{"formula": "Sn3Se2S", "sg": "#71", "xc": "r2SCAN+rVV10", "elastic constant C44 [GPa]": 17.2, "elastic constant C55 [GPa]": 67.2, "elastic constant C66 [GPa]": 19.2}
{"formula": "Sn3AgPt4Ba2", "sg": "#115", "xc": "r²SCAN", "volume [A^3/atom]": 24.0}
{"formula": "OsK2Br6", "sg": "#12", "case": "189Os Mössbauer parameters", "xc": "r2SCAN+rVV10", "Os IS (vs. 189Ir source) [mm/s]": 1.02}
{"formula": "PtNi2Fe", "sg": "#123", "xc": "r²SCAN", "reflectance at a wavelength of 450 nm [%]": 69, "reflectance at a wavelength of 550 nm [%]": 67, "reflectance at a wavelength of 633 nm [%]": 67, "reflectance at a wavelength of 650 nm [%]": 67}
{"formula": "CoTbH6", "sg": "#166", "xc": "r²SCAN", "average QTAIM charge of Tb [e]": 2.04, "average QTAIM charge of Co [e]": 0.30, "average QTAIM charge of H [e]": -0.39}
{"formula": "ScNiPtIn", "sg": "F-43m", "xc": "r²SCAN", "ħω_p [eV]": 4.21, "square root of the mean-square Fermi velocity [×10⁵ m/s]": 4.87, "bulk resistivity × electron mean free path [×10⁻¹⁶ Ω m²]": 14.4}
{"formula": "ZrCo3Si2", "sg": "P6/mmm", "xc": "r²SCAN", "absorptive part of the interband relative permittivity at 0.5 eV": 23, "absorptive part of the interband relative permittivity at 0.75 eV": 25, "absorptive part of the interband relative permittivity at 1 eV": 39, "absorptive part of the interband relative permittivity at 1.25 eV": 33, "absorptive part of the interband relative permittivity at 1.5 eV": 20, "absorptive part of the interband relative permittivity at 2 eV": 19}
{"formula": "NiInO3", "sg": "R3c", "xc": "HSE", "calculated E_gap [eV]": 0.00}
{"formula": "In5Bi3", "sg": "I4/mcm", "xc": "r2SCAN+rVV10", "absorption cross section per particle volume (C_abs/V) for a small sphere immersed in water, 400 to 700 nm [μm²/μm³]": 6.8, "absorption cross section per particle volume (C_abs/V) for a small sphere immersed in water, 700 to 1350 nm [μm²/μm³]": 1.6}
{"formula": "La2ZnPdO6", "sg": "R-3", "xc": "r2SCAN shifted to the HSE06 gap", "RI (long-wavelength limit)": 2.46, "high-frequency dielectric constant ε∞": 6.07, "index of refraction n for 589 nm light": 2.62, "long-wavelength Δn": 0.076, "Δn at 589 nm": 0.085, "constringence": 11}
{"formula": "TiSb", "sg": "#194", "xc": "r²SCAN", "absolute value of the spin moment μS at the Ti site (SOC included) [Bohr magnetons]": 0.57}
{"formula": "ZnNaAs", "sg": "#129", "xc": "r²SCAN", "B/G": 1.71, "longitudinal speed of sound [km/s]": 4.16, "shear wave velocity [km/s]": 2.38, "Debye-averaged speed of sound [km/s]": 2.65, "Debye temperature θD [K]": 290, "glass limit of κ_lat [W m-1 K-1]": 0.67}